{"formula": "amorphous In-Ga-Zn-O (In:Ga:Zn = 1:3:2)", "case": "Ga atom (bonded to 4 O; 3.58 Å from the defect) at interstitial H (charge +1; as a hydroxyl; nearest metals Ga at 2.5 Å, Zn at 2.7 Å, In at 2.8 Å, Ga at 3.4 Å and Ga at 3.4 Å)", "xc": "DFT-r2SCAN", "remark": "not checked against measurements; a learned potential made the glass; without the cell's charged background, about 0.2 eV higher per unit of positive charge; with the core hole its sign may differ", "initial-state Ga 1s binding energy relative to the average for gallium in the defect-free film [eV]": 0.32, "initial-state Ga 1s core-level shift (CLS) from the same atom's binding energy in the pristine structure [eV]": -0.10}
{"formula": "a-HfO2 with 6.7 F/nm²", "case": "reaction Hf* + 4 F* + 2 SiI4(g) → Hf vacancy + HfF2I2(g) + 2 SiFI3(g) at a top Hf atom (originally bonded to 5 F and 1 O), A = 1.19 nm² per surface cell", "xc": "r²SCAN+rVV10", "remark": "this method missed its lab check on which materials etch; one patch of a glass that a learned potential made; the surface is metastable, as it has a lower form", "overall energy of reaction per atom etched [eV]": 3.81}
{"formula": "the reactant complex of the gas-phase protolysis RhCl(PF3)2 + HI → RhI(PF3)2 + HCl", "case": "singlet", "xc": "ωB97X-D3(BJ)", "r_Rh–Cl (bond cleaved in the reaction) [Å]": 2.33, "MBO(Rh–Cl) for the bond broken during the reaction": 0.71, "r_H–I (bond cleaved in the reaction) [Å]": 1.62, "MBO(H–I) for the bond broken during the reaction": 0.94, "separation of the rhodium and iodine atoms between which the reaction forms a bond [Å]": 2.65, "Rh-I Mayer bond order (bond formed by the reaction)": 0.53}
{"formula": "a-InGaZnO4 (cooling rate 3 K/ps)", "case": "Ga atom (bonded to 4 O at 1.81 to 1.89 Å), melt-quench model no. 4, without defects", "xc": "LAK on r²SCAN geometries", "remark": "such values missed their lab check; a learned potential made the glass", "⁷¹Ga C_Q [MHz]": 14.5}